{"formula": "Cd3ZnSe3Te(010) surface", "sg": "No. 8", "case": "film 4.3 angstroms in thickness", "xc": "HISS", "VBM depth below vacuum [eV]": 6.67}
{"formula": "Pb3SnS4", "sg": "No. 6", "case": "Sb replacing Sn (Sb_{Sn}), site fraction 1/4", "xc": "rVV10", "remark": "doubtful", "substitutional energy [eV]": 1.06}
{"formula": "Sc2Ti2N3", "sg": "P-1", "case": "S substituting for N (next to 3 Sc and 3 Ti), 1 in 15", "xc": "HSE06", "remark": "doubtful: it includes the strain energy of another functional's geometry", "substitutional energy [eV]": 1.85}
{"formula": "Hf3PtCu2Zn3", "sg": "No. 157", "case": "neutral C interstitial defect (C_{i}), supercell size: 27 atoms", "xc": "r²SCAN-L", "N(E) within ~0.4 eV of EF [states/eV per atom]": 0.603}
{"formula": "Ti5Te4", "sg": "No. 87", "case": "Hf replacing Ti (Hf_{Ti}) (7-fold site), site fraction 1/15", "xc": "TPSS", "N(E) within ~0.4 eV of EF [states/eV per atom]": 0.883}
{"formula": "Ta2Mo3", "sg": "R-3m", "xc": "optB86b-vdW", "N(E) within ~0.2 eV of EF [states/eV per atom]": 0.490}
{"formula": "Zr8C2SO", "sg": "C2/m", "xc": "SevenNet-l3i5 (machine-learned potential)", "G_VRH [GPa]": 48.96, "Young's modulus E in the Hill approximation [GPa]": 129.9, "maximum zone-centre phonon frequency ω_max of the modelled cell [cm-1]": 625.3, "ΔH_mix relative to Zr4CO (P2/m) and Zr4CS (P2/m) [meV per atom]": 37.22, "νH": 0.327, "vL (polycrystal) [km s⁻¹]": 5.535}
{"formula": "fluorite-type CoSi2", "sg": "No. 225", "xc": "optB86b-vdW", "N(E) within ~0.4 eV of EF [states/eV per atom]": 0.387}